Within r2SCAN+rVV10, Nd-doped tetragonal (P42/nmc) ZrO2 with Nd on 12.5% of cation sites and compensating vacancies on 3.12% of O sites (zero stress, one Zr28Nd4O62 special quasirandom structure (SQS)) is found to have an effective coordination of Nd atoms of 7.7, a mean bond distance of Nd to its bonded neighbours of 2.401 angstrom, an effective coordination of Zr atoms of 6.8, a mean bond distance of Zr to its bonded neighbours of 2.160 angstrom, an effective coordination of O atoms of 3.5 and a mean bond distance of O to its bonded neighbours of 2.178 angstrom.